Calculated properties

TiVRh in Cmmm / DFT-r2SCAN / net magnetization 0.0 μ_B/atom
Ba$_{2}$IrN$_{2}$ in I4/mmm / DFT-r2SCAN / net magnetization 0.1 μ_B/atom
Ba$_{2}$MnPuSe$_{5}$ in Cmc2$_{1}$ / r2SCAN+rVV10 / net magnetization 1.0 μ_B/atom
sodium tetrachloroferrate in P2$_{1}$2$_{1}$2$_{1}$ / r2SCAN+U+rVV10 / net magnetization 0.0 μ_B/atom
Cs3UBr2Cl6 in C2/m, No. 12 / r2SCAN+U / net magnetization 0.1 μ_B/atom
CaCuPtO4 in Imma / r2SCAN+U / net magnetization 0.0 μ_B/atom
Fe(AsF3)2(AsF6)2 in P21/c / r2SCAN+U+rVV10 / net magnetization 0.2 μ_B/atom
Tl$_{3}$Zn$_{2}$PdF$_{9}$ in P-3m1 / DFT-r2SCAN / net magnetization 0.0 μ_B/atom
Sc$_{2}$Ti$_{3}$Co$_{2}$ in C2/m / DFT-r2SCAN / net magnetization 0.0 μ_B/atom
RaPtAsO$_{6}$ in P312 / DFT-r2SCAN / net magnetization 0.1 μ_B/atom
LaCr6S8 in R-3 / DFT-r2SCAN / net magnetization 0.0 μ_B/atom
V$_{2}$WRu$_{3}$ in P4/mmm / DFT-r2SCAN / net magnetization 0.0 μ_B/atom
Mn$_{2}$Pd$_{8}$Al in C2/m / DFT-r2SCAN / net magnetization 0.0 μ_B/atom
La3Co4Ni2 in C2/m / DFT-r2SCAN / net magnetization 0.0 μ_B/atom
Sr$_{8}$CuZn$_{2}$ in P-1 / DFT-r2SCAN / net magnetization 0.0 μ_B/atom
RbGdF$_{4}$ in P4/mmm / DFT-r2SCAN / net magnetization 1.2 μ_B/atom
CsCdPuCl6 in Imma / r2SCAN+U / net magnetization 0.6 μ_B/atom
Rb$_{2}$Cr$_{3}$As$_{3}$ in Amm2 / DFT-r2SCAN / net magnetization 0.3 μ_B/atom
Hf$_{2}$MnFe in Fm-3m / DFT-r2SCAN / net magnetization 0.9 μ_B/atom
Li2IrCl6 in R-3 / r2SCAN+rVV10 / net magnetization 0.1 μ_B/atom
Y$_{2}$Fe$_{3}$Ir in P6$_{3}$/mmc / DFT-r2SCAN / net magnetization 1.1 μ_B/atom
Mo2FeGaN in P4/mmm / DFT-r2SCAN / net magnetization 0.3 μ_B/atom
Zr$_{3}$Pd$_{2}$Zn in P4mm / DFT-r2SCAN / net magnetization 0.1 μ_B/atom
Mn$_{3}$Fe$_{2}$W(PO$_{4}$)$_{6}$ in P1 / r2SCAN+U / net magnetization 0.4 μ_B/atom
Ni$_{5}$In$_{3}$ in Cmmm / DFT-r2SCAN / net magnetization 0.0 μ_B/atom
C$_{26}$H$_{24}$Br$_{2}$CuN$_{4}$O$_{8}$ in P-1 / r2SCAN+rVV10 / net magnetization 0.0 μ_B/atom
Li$_{4}$FeRhO$_{6}$ in C2 / r2SCAN+U / net magnetization 0.2 μ_B/atom
Rb3MnH6 in Fm-3m, No. 225 / DFT-r2SCAN / net magnetization 0.2 μ_B/atom
NiIr$_{7}$ in Fm-3m / DFT-r2SCAN / net magnetization 0.3 μ_B/atom
FePt2Be in P4/mmm / DFT-r2SCAN / net magnetization 0.9 μ_B/atom
HfTi$_{2}$Si in Cmcm / DFT-r2SCAN / net magnetization 0.0 μ_B/atom
Fe$_{2}$SbSe$_{3}$ in Pm / DFT-r2SCAN / net magnetization 0.0 μ_B/atom